We ran MACE-MPA-0+D3(BJ) (machine-learned potential) on the scandium aluminum indium oxide ScAl₂InO₆ (R3) and found that its Debye temperature from elastic constants is 664.0 K. When Fe substituting for Zn in MgZnO2 (Pmn21) (1 in 8) is calculated with DFT (PBE), the lattice parameter a is 3.315 angstrom, the unit-cell edge length b is 5.667 angstrom, the c lattice constant is 5.239 angstrom, the average bond length at the dopant site (4 nearest neighbors) is 2.008 angstrom and the lattice volume change on a per-atom basis is 0.194 %. We ran DFT (PBEsol) on Fe_Co in delafossite CoPtO₂ (1 in 7) and found that its electronic density of states near the Fermi level (within about 0.4 eV) is 0.354 states/eV per atom, its spin polarization near the Fermi level is -30.89 %, its net μ_spin per cell is 0.645 μ_B and its max. atomic spin moment ms is 0.753 μ_B. When the (112̄0) face of sodium tantalum nitride NaTaN₂ (R3̄m) (4.7 Å film) is calculated with HSE06@PBE, the theoretical bandgap is 1.7 eV. We ran PBEsol+D3(BJ) on SnGeBi₄Te₈ (Cm) (remark: doubtful: the gap is so narrow that the bands may be inverted) and found that its electron effective mass is 0.09 m_0. We ran DFT (PBEsol) on the (112̄0) face of 3R-copper indium oxide (6.6 Å film) and found that its valence band maximum below the vacuum level is 4.7 eV. We ran rigid-ion Morse (force field) on ordered Mg₀.₂₅Zn₀.₇₅O (Cm) and found that its volume per atom is 12 A^3/atom. We ran DFT (PBEsol) on V_Ti⁰ in intermetallic TiMoAl₄ (Amm2) (under -1% of biaxial strain in the (010) plane (on the ordered crystal's own axes), 36-atom cell) and found that its electronic density of states near the Fermi level (within about 0.4 eV) is 0.609 states/eV per atom. When Mo_Ti⁰ in titanium molybdenum nitride TiMoN₂ (Pmm2) (32-atom cell) is calculated with DFT (PBEsol), the electronic density of states near the Fermi level (within about 0.4 eV) is 0.195 states/eV per atom. We ran DFT-LDA on a 2D form of SnHfTeSSe₂ (remark: doubtful) and found that its WF is 5.8 eV. We ran DFT (PBEsol) on SnHfGe₂O₈ (I4̄m2) and found that its heat of formation is -2.2 eV atom⁻¹. When the (0 1 0) face of cobalt nickel germanide CoNiGe₂ (Pmc2₁) (11.9 Å film) is calculated with DFT (PBE), the theoretical bandgap is 0.0 eV. We ran WC on the (101̄0) face of hexagonal cadmium telluride (7.9 Å film) (remark: doubtful: it includes the strain energy of another functional's geometry) and found that its surface formation energy is 0.3 J m⁻². We ran r2SCAN meta-GGA on the (112̄0) face of ordered InP₀.₅As₀.₅ (R3m) (8.5 Å film) and found that its average distance from each atom to its closest neighbor is 2.565 angstrom, its vertical distance between the film's topmost and bottommost nuclei is 7.082 angstrom and its shortest interatomic contact is 2.516 angstrom. We ran DFT (PBEsol) on the (010) surface of Sr2CuO3 (Immm) (6.0 Å film) and found that its WF is 3.1 eV. When a neutral O vacancy (next to 2 Ge and 1 Si) in GeSiO4 (P-421m) (24-atom cell) is calculated with DFT (PBE), the theoretical maximum bandgap in the neighbourhood of the Fermi energy is 2.816 eV and the theoretical energy separation between the highest filled and lowest empty states is 2.816 eV. We ran optB88-vdW on N substituting for S (site 3 of 3) in TaWS3Te (P3m1) (16.7% N) and found that its electronic density of states near the Fermi level (within about 0.4 eV) is 0.336 states/eV per atom. We ran PET-MAD-S 1.6 (machine-learned potential) on Ti₃CN₂ (P3̄m1) and found that its bulk modulus is 252 GPa. When the (1 1 0) face of intermetallic Fe₂CoNi (Pmmm) (4.0 Å film) is calculated with DFT (PBEsol), the theoretical bandgap is 0.0 eV. When Al_Sn in rocksalt tin monophosphide (1 in 16) is calculated with AM05 (remark: doubtful: it includes the strain energy of another functional's geometry), the substitution energy is -0.4 eV. We ran CHGNet 0.3.0 (machine-learned potential) on the (1 0 0) face of ordered Hf₀.₅Ti₀.₅O₂ (C2) (4.8 Å film) and found that its surface formation energy is 0.7 J m⁻². When a 2D form of ordered Hf₀.₅Zr₀.₅S₂ (C2/m) (1 layer) is calculated with r2SCAN+D3(BJ), the energy of cleavage is 0.3 J m⁻². We ran DFT (PBEsol) on a neutral Ti vacancy in TiSi3O8 (P2/m) (48-atom cell) and found that its average outward breathing displacement of the defect's nearest neighbours is 0.069 angstrom and its largest displacement magnitude among host-lattice atoms is 0.274 angstrom. When the (0 0 1) face of face-centered cubic gold (10.4 Å film) is calculated with r2SCAN meta-GGA (remark: doubtful: it includes the strain energy of another functional's geometry), the surface formation energy is 1.0 J m⁻². In experiments on Au (Fm-3m), the mean surface energy is 1.41 J/m² (near melting point). We ran DFT-LDA on a 2D form of tin platinum selenide Sn₃PtSe₈ (C2/m) (2 layers) and found that its valence band maximum below the vacuum level is 6.0 eV. We ran DFT (PBEsol) on a 2D form of Bi₃SbTe₆ and found that its conduction band minimum below the vacuum level is 4.4 eV. We ran DFT (PBEsol) on Ge_P (next to 3 Al and 1 Ga) in AlGa₂P₂As (P3m1) (1 in 8) (remark: doubtful) and found that its net μ_spin per cell is 0.000 μ_B and its max. atomic spin moment ms is 0.000 μ_B. We ran DFT (PBEsol) on the (112̄0) face of lithium silicide Li₂Si (R3̄m) (6.5 Å film) and found that its electronic density of states near the Fermi level (within about 0.2 eV) is 0.247 states/eV per atom. We ran SevenNet-0 (machine-learned potential) on the (100) surface of Ni2InSb (Pmn21) (5.7 Å film) and found that its surface formation energy is 0.9 J m⁻². We ran DFT-LDA on V_Mg⁰ in magnesium cadmium zinc oxide MgCdZnO₃ (Cm) (under +1% of biaxial strain in the (11-20) plane, 24-atom cell) and found that its net μ_spin per cell is 0.000 μ_B and its max. atomic spin moment ms is 0.000 μ_B. When Zr_Ta in hafnium tantalum niobium carbide HfTa₂NbC₄ (Cmmm) (25% Zr) is calculated with DFT (PBE), the electronic density of states near the Fermi level (within about 0.4 eV) is 0.302 states/eV per atom. We ran HSE06 hybrid DFT on the (1 1 0) face of chalcopyrite copper gallium diselenide (3.9 Å film) and found that its theoretical direct band gap is 2.849 eV. In the lab, bulk CuGaSe2 (chalcopyrite, I-42d) shows a band gap of 1.63 eV (298 K).